Computed values

DFT (PBEsol) predicts that manganese incorporated on the tin sublattice (Mn_{Sn}) in cubic Ca6Sn2O in Fm-3m, no. 225 (1 in 8) (remark: doubtful) has a substitution energy of 4.33 eV.
r2SCAN meta-GGA predicts that gallium incorporated on the silicon sublattice (Ga_{Si}) in monoclinic V4SiSb2 in C2/c, no. 15 (1 in 4) has a substitution energy of 1.19 eV.
DFT-LDA gives nitrogen incorporated on the oxygen sublattice (N_{O}) (site 6 of 7) in rhombohedral K3Na3Nb8P5O35 in R32, no. 155 (1 in 35) (remark: doubtful: it includes the strain energy of another functional's geometry) a substitution energy of 3.13 eV.
DFT-LDA predicts that niobium incorporated on the silicon sublattice (Nb_{Si}) (site 2 of 2) in y-Y2Si2O7 (1 in 8) (remark: doubtful: it includes the strain energy of another functional's geometry) has a substitution energy of 2.90 eV.